Calculated properties

CaAg2Se2 (space group P-3m1, #164)
functional: rev-vdW-DF2
mass density: 6.00 g/cm^3
decomposition energy ΔE_d (compound minus competing phases): 28 meV/atom

LiMgPdSb (space group F-43m, #216)
functional: r2SCAN+rVV10
mass density: 6.16 g/cm^3
cohesive energy: 3.16 eV per atom
total DOS at the Fermi energy: 0.081 per eV per atom

Ti2MnOs (space group Fm-3m, #225)
functional: DFT-r2SCAN
mass density: 10.02 g/cm^3
decomposition energy ΔE_d (compound minus competing phases): -2 meV/atom
cohesive energy: 5.65 eV per atom
total DOS at the Fermi energy: 0.63 per eV per atom

Ta2PdS6 (space group C2/m, #12)
functional: optB86b-vdW
mass density: 6.30 g/cm^3
decomposition energy ΔE_d (compound minus competing phases): -23 meV/atom
total DOS at the Fermi energy: 0.14 per eV per atom

ErNbO4 (space group C2/c, #15)
functional: DFT-r2SCAN
mass density: 7.47 g/cm^3
decomposition energy ΔE_d (compound minus competing phases): -108 meV/atom

Hf3TaGa2 (space group Fmm2)
functional: DFT-r2SCAN
mass density: 12.64 g/cm^3
decomposition energy ΔE_d (compound minus competing phases): 19 meV/atom
cohesive energy: 5.89 eV per atom
total DOS at the Fermi energy: 0.63 per eV per atom

Rb3Au3I8 (space group C2/c, #15)
functional: r2SCAN+rVV10
mass density: 5.72 g/cm^3
decomposition energy ΔE_d (compound minus competing phases): 7 meV/atom
cohesive energy: 2.62 eV per atom

K16Na16GeO3(TeO3)15 (space group P3)
functional: DFT-r2SCAN
mass density: 3.59 g/cm^3
decomposition energy ΔE_d (compound minus competing phases): 56 meV/atom
cohesive energy: 3.73 eV per atom